Calculated properties

harmonic transition-state theory on rev-vdW-DF2 run on the reaction HCl* → Cl* + H* on Ru/Si-terminated CsCl-type RuSi(110) precovered with 8.2 Cl per nm², 0.97 nm² cell (remark: this method missed its lab check on clean surfaces' barriers; the surface itself rearranges; the layer has a lower arrangement that the search missed; the layer rearranges into a higher form than its reference, and a lower one may exist; the search may have missed a lower arrangement of the layer) finished: log10(kf/s⁻¹) at 200 °C = 6.0, log10(kf/s⁻¹) at 300 °C = 6.9, log10(kf/s⁻¹) at 400 °C = 7.6
r²SCAN on r²SCAN+rVV10 geometries run on HfS2 (P-3m1) with V on 11.1% of the Hf sites (1.7×10²¹ cm⁻³), bulk layered crystal, periodic array of neutral dopants, at the undoped r2SCAN+rVV10 lattice, no spin-orbit coupling (remark: not checked against measurements; the valence band edge is ill-defined) finished: calculated mean energy of the lowest majority-channel dopant-induced gap band relative to the valence-band maximum = 0.16 eV, calculated bottom of the lowest in-gap impurity band (majority spin) above the VBM = -0.04 eV, calculated lowest spin-majority gap impurity band, upper edge above the VBM = 0.25 eV, electron occupancy of the lowest spin-up (majority) impurity band in the gap = 22 %, V-projected weight of the lowest spin-majority gap impurity band = 68 %, fraction on the neighbours of V of the lowest majority-spin impurity band in the gap = 16 %